Simulation summary

(110)-oriented MnAl6 surface (#63), Al termination above 2 Al | r2SCAN meta-GGA | surface relaxation Δz of the outer Al atoms (relative to the slab center, outward positive) -0.25 Å
Cu2(PO4)F (C2/c), (10-1) surface, ending in O over O and Cu | r2SCAN meta-GGA | surface relaxation Δz of the outer O atoms (relative to the slab center, outward positive) -0.04 Å
(100)-oriented K2Co(HPO3)2·2H2O surface (#12), H termination above K | r²SCAN+U | surface relaxation Δz of the outer H atoms (relative to the slab center, outward positive) 0.03 Å
NaGaH4 (Cmcm), (001) surface, ending in H over NaGaH2 | r2SCAN meta-GGA | surface relaxation Δz of the outer H atoms (relative to the slab center, outward positive) 0.03 Å
LaBN2 (P-1), (010) surface, ending in N over B | r2SCAN meta-GGA | surface relaxation Δz of the outer N atoms (relative to the slab center, outward positive) -0.38 Å
(100)-oriented rutile tantalum dioxide surface, O termination above Ta | r2SCAN meta-GGA | surface relaxation Δz of the outer O atoms (relative to the slab center, outward positive) 0.07 Å
(100)-oriented HfIr3 surface (#221), half a plane of Ir termination above HfIr | r2SCAN meta-GGA | surface relaxation Δz of the outer Ir atoms (relative to the slab center, outward positive) -0.24 Å
K2TeOF4 (Cmcm), (010) surface, ending in K over TeF4 | r2SCAN meta-GGA | surface relaxation Δz of the outer K atoms (relative to the slab center, outward positive) -0.17 Å
(010)-oriented C12H24MgO2 surface (#2), H (out of H2C) termination above H (out of 4 H), H, half a plane of C, half a plane of C, 3 H (out of 4 H), H, HC (out of H2C) and H2C | r²SCAN+rVV10 | surface relaxation Δz of the outer H atoms (relative to the slab center, outward positive) 0.03 Å
LaCuOTe (P4/nmm), (101) surface, ending in La over CuO | r2SCAN meta-GGA | surface relaxation Δz of the outer La atoms (relative to the slab center, outward positive) -0.27 Å
(010)-oriented Cs2LiVO4 surface (#36), Cs termination above Cs and O | r2SCAN meta-GGA | surface relaxation Δz of the outer Cs atoms (relative to the slab center, outward positive) -0.08 Å
(10-14)-oriented ZrTaC2 surface (#166), ZrTaC2 termination above ZrTaC2 | r2SCAN meta-GGA | surface relaxation Δz of the outer C atoms (relative to the slab center, outward positive) 0.01 Å | surface relaxation Δz of the outer Ta atoms (relative to the slab center, outward positive) -0.17 Å | surface relaxation Δz of the outer Zr atoms (relative to the slab center, outward positive) -0.05 Å
MnPd2As (Fm-3m), (100) surface, ending in half a plane of MnAs over 2 Pd | r2SCAN meta-GGA | surface relaxation Δz of the outer Mn atoms (relative to the slab center, outward positive) -0.47 Å | surface relaxation Δz of the outer As atoms (relative to the slab center, outward positive) -0.25 Å
Mg3PdO2(BO3)2 (C2/m), (100) surface, ending in O over Mg, O and B | r2SCAN meta-GGA | surface relaxation Δz of the outer O atoms (relative to the slab center, outward positive) -0.05 Å
(021)-oriented La2Al2Ge surface (#63), La termination above La and Al | r2SCAN meta-GGA | surface relaxation Δz of the outer La atoms (relative to the slab center, outward positive) -0.18 Å
(101)-oriented BaCdSbF surface (#129), Ba termination above CdF | r²SCAN+rVV10 | surface relaxation Δz of the outer Ba atoms (relative to the slab center, outward positive) -0.31 Å
HfCr2 (Fd-3m), (111) surface, ending in half a plane of Cr over Hf | r2SCAN meta-GGA | surface relaxation Δz of the outer Cr atoms (relative to the slab center, outward positive) 0.16 Å
(010)-oriented Pt3Pb2Se2 surface (#63), PtSe2 termination above Pb | r2SCAN meta-GGA | surface relaxation Δz of the outer Se atoms (relative to the slab center, outward positive) 0.03 Å | surface relaxation Δz of the outer Pt atoms (relative to the slab center, outward positive) -0.45 Å
Bi2Mg4O9 (P-3c1), (01-11) surface, ending in O over Mg and O | r2SCAN meta-GGA | surface relaxation Δz of the outer O atoms (relative to the slab center, outward positive) 0.02 Å
(001)-oriented Ba4Ti3O10 surface (#139), BaO termination above TiO2 | r2SCAN meta-GGA | surface relaxation Δz of the outer Ba atoms (relative to the slab center, outward positive) -0.01 Å | surface relaxation Δz of the outer O atoms (relative to the slab center, outward positive) -0.02 Å
(111)-oriented MnRu surface (#221), half a plane of Ru termination above Mn | r2SCAN meta-GGA | surface relaxation Δz of the outer Ru atoms (relative to the slab center, outward positive) -0.38 Å
(001)-oriented Y3Si surface (#62), 2 Y termination above Y | r2SCAN meta-GGA | surface relaxation Δz of the outer Y atoms (relative to the slab center, outward positive) -0.12 Å
In4Te3Se (P2/c), (010) surface, ending in In2Te2 over In2TeSe | r²SCAN+rVV10 | surface relaxation Δz of the outer In atoms (relative to the slab center, outward positive) 0.03 Å | surface relaxation Δz of the outer Te atoms (relative to the slab center, outward positive) -0.08 Å
A15 Nb3Pt (Pm-3n), (110) surface, ending in half a plane of Nb over Nb and Pt | r2SCAN meta-GGA | surface relaxation Δz of the outer Nb atoms (relative to the slab center, outward positive) -0.25 Å
(10-10)-oriented BaCa2Se3 surface (#164), Se (out of CaSe) termination above Ca (out of CaSe) and BaSe | r²SCAN+rVV10 | surface relaxation Δz of the outer Se atoms (relative to the slab center, outward positive) -0.14 Å
(100)-oriented Sr2InAlS5 surface (#36), Sr2InAlS5 termination above Sr2InAlS5 | r2SCAN meta-GGA | surface relaxation Δz of the outer Sr atoms (relative to the slab center, outward positive) -0.18 Å | surface relaxation Δz of the outer In atoms (relative to the slab center, outward positive) -0.48 Å | surface relaxation Δz of the outer Al atoms (relative to the slab center, outward positive) -0.42 Å
(001)-oriented Sr2Pt2Cd surface (#71), Sr termination above Pt2Cd | r2SCAN meta-GGA | surface relaxation Δz of the outer Sr atoms (relative to the slab center, outward positive) -0.12 Å
Y6PdZn5 (Immm), (001) surface, ending in Y2Zn2 over Y2PdZn | r2SCAN meta-GGA | surface relaxation Δz of the outer Y atoms (relative to the slab center, outward positive) 0.04 Å | surface relaxation Δz of the outer Zn atoms (relative to the slab center, outward positive) -0.16 Å
AgTaF6 (silver hexafluorotantalate) (#132), (001) surface plane, half a plane of Ag termination above 2 F | r2SCAN meta-GGA | surface relaxation Δz of the outer Ag atoms (relative to the slab center, outward positive) -0.99 Å
Na2S2O7 (P-1), (001) surface, ending in O over 2 O | r2SCAN meta-GGA | surface relaxation Δz of the outer O atoms (relative to the slab center, outward positive) -0.09 Å
Ba3Ca2Si2N6 (C2/c), (110) surface, ending in N over Ba | r2SCAN meta-GGA | surface relaxation Δz of the outer N atoms (relative to the slab center, outward positive) -0.57 Å
(100)-oriented TiP2S6 surface (#43), half a plane of S termination above S, P, 2 S, Ti, half a plane of S and S | r2SCAN meta-GGA | surface relaxation Δz of the outer S atoms (relative to the slab center, outward positive) -0.17 Å